Crystal, Symmetry, Case, Theory, Remark, Result, expt.
Ga3InN4, Cm, "(010) surface, 5.0 Å film", GGA-PBE, -, average nearest-neighbor distance 1.927 Å; slab thickness between the outermost nuclei 3.567 Å; shortest interatomic distance 1.862 Å, -
SrAg4As2, R-3m, "(10-11) surface, 7.9 Å film", GGA-PBE, -, surface energy γ 0.8 J/m^2, -
monoclinic ordered Hf₀.₅Ti₀.₅Si₀.₅Ge₀.₅, Pm, "(010) surface plane, 16.5-Å-thick slab", GGA-PBEsol, -, average nearest-neighbor distance 2.537 Å; slab thickness between the outermost nuclei 15.14 Å; shortest interatomic distance 2.440 Å, -
trigonal CsRb₃IrCuC₄, P3m1, -, GGA-PBEsol, -, formation enthalpy 0.2 eV atom⁻¹, -
zinc blende gallium nitride, -, "Sn incorporated on the Ga sublattice (Sn_Ga), 1/16 substitution", PBEsol+D3(BJ), doubtful, total spin moment ms of the cell 0.375 μ_B; highest spin moment of any atom 0.025 μ_B, -
AgInPt3O8, R3m, "neutral O vacancy (site 4 of 4), 26-atom cell, from the pure elements", DFT-LDA, doubtful: it includes the strain energy of another functional's geometry, energy of formation 2.6 eV, -
Pd2Si, P-62m, "(10-10) surface, 16.8 Å film", GGA-PBEsol, -, surface energy γ 1.7 J/m^2, -
orthorhombic ordered W₀.₅Mo₀.₅GeSi, Amm2, "(010) surface plane, 7.0-Å-thick slab", PET-OMAD-S (machine-learned potential), -, surface energy γ 1.9 J/m^2, -
TaWMo10, I4/mmm, -, GGA-PBEsol, -, average volume per atom 16 Å³/atom, -
Al, Fm-3m, -, r²SCAN, -, density of states within about 0.4 eV of the Fermi energy 0.370 states/eV per atom, -
monoclinic SiO₂ (silica), P2₁, "(100) surface plane, 13.0-Å-thick slab", GGA-PBEsol, -, calculated energy gap 2.1 eV, "bulk SiO2 (quartz, P3121): band gap = 9.0 eV (approximate)"
orthorhombic ordered W₀.₅Mo₀.₅C, Pmm2, "B incorporated on the C sublattice (B_C) (next to 4 Mo and 2 W), 25% B-doped", GGA-PBEsol, -, density of states within about 0.4 eV of the Fermi energy 0.353 states/eV per atom, -
monoclinic ordered Ge₂.₅Si₁.₅C, Cm, "(010) surface plane, 3.7-Å-thick slab", GGA-PBE, -, ionisation energy 5.0 eV, -
cubic boron phosphide, -, "(110) surface plane, 6.4-Å-thick slab", GGA-PBE, -, surface energy γ 1.9 J/m^2, -
orthorhombic LaSO, Cmce, "(110) surface plane, 5.4-Å-thick slab", BLYP+D3(BJ), doubtful: it includes the strain energy of another functional's geometry, surface energy γ 1.5 J/m^2, -
orthorhombic TaMoIr₂Si₂, Pmc2₁, -, GGA-PBE, -, density of states within about 0.4 eV of the Fermi energy 0.485 states/eV per atom; spin polarization near EF 1.21 %; highest spin moment of any atom 0.409 μ_B, -
geikielite (MgTiO3), R-3, "(0001) surface, 4.6 Å film", PBE+U, -, EA 1.3 eV, -
ε-dititanium nitride, -, "(001) surface plane, 6.0-Å-thick slab", rVV10, -, density of states within about 0.2 eV of the Fermi energy 1.132 states/eV per atom, -
trigonal HgCd₂S₂Se, P3m1, "(11-20) surface plane, 8.4-Å-thick slab", HSE06+D3(BJ), -, EA 4.2 eV, -
trigonal W₂Mo, P-3m1, "(10-10) surface plane, 7.7-Å-thick slab", GGA-PBEsol, -, work function Φ 4.5 eV, -
rock salt strontium telluride, Fm-3m, -, r²SCAN, -, length of lattice vector a 6.711 Å, a = 6.659 Å (rock-salt (B1))
orthorhombic ZnCd₂S₃, Cmc2₁, -, GGA-PBE, -, static dielectric constant κ 10, -
orthorhombic RuS₂ (ruthenium disulfide), Pnnm, "Mn incorporated on the Ru sublattice (Mn_Ru), 1/8 substitution", r²SCAN, -, "length of lattice vector a 4.579 Å; length of lattice vector b 5.636 Å; lattice parameter c 3.546 Å; doped-site bond distance d_avg, averaged over the 6 nearest neighbours 2.309 Å; relative change in mean atomic volume -0.774 %", -
orthorhombic BN (boron nitride), Fmm2, "ultrathin sheet, 4 monolayers", HSE06@PBE, -, calculated energy gap 5.0 eV, "BN (hexagonal, P63/mmc): band gap = 5.9 eV (monolayer, 298 K, approximate value)"